Simulation summary

| Formula | Space group | System | Theory | Remark | Result |
|---|---|---|---|---|---|
| triclinic Hg8Cd7PdO16 | P-1 | - | HSE06 | - | average volume per atom 16.5 Å³ per atom |
| monoclinic CuIrTe4 | P2_1/c | - | r2SCAN+rVV10 | - | average volume per atom 23.3 Å³ per atom |
| orthorhombic MoNiPd | Pmmn | (012) face, spin-restricted | r²SCAN | - | electron work function 4.57 eV |
| monoclinic (CO2)(TeF6) | P2/m | - | r2SCAN+rVV10 | - | average volume per atom 13.8 Å³ per atom |
| triclinic Ba7Ca8Ni(O2)16 | P1 | - | PBE0 | - | calculated band gap E_g 3.95 eV |
| tetragonal Cs2AuH2 | I4/mmm | - | r2SCAN+rVV10 | the magnetic order is undecided | maximum local magnetic moment 0.02 μB; volume magnetization μ_0M 0.03 T; spin polarization ratio at the Fermi energy (absolute value) 29 % |
| cubic As2S3 | I2_13 | - | r2SCAN+rVV10 | - | effective hole mass m_h* along the direction of smallest mass 3.25 m_e; maximum eigenvalue of the hole effective-mass tensor 3.25 m_e; abs(E_v↑ − E_v↓) 0.00 eV; vertical energy spacing from the valence band edge to the next band below 0.15 eV |
| tetragonal TiTc2 | I4/mmm | - | r²SCAN | - | ΔE_f -0.40 eV per atom |